Computed values

[r2SCAN on r2SCAN+rVV10 geometries] hydroxylated monoclinic ZrO2(-111), with 4.5 bridging OH per nm², surface Zr atom (bonded to 7 O, and to O of the adsorbate; 1.7 Å below the adsorbate-free surface's top heavy atom) beside adsorbed atomic O, coverage 0.75 per nm² (remark: a bond of the surface opens): net Bader charge of the zirconium atom in the ground state = 2.63 e, Zr Bader charge (core-hole state, incl. hole charge) = 2.67 e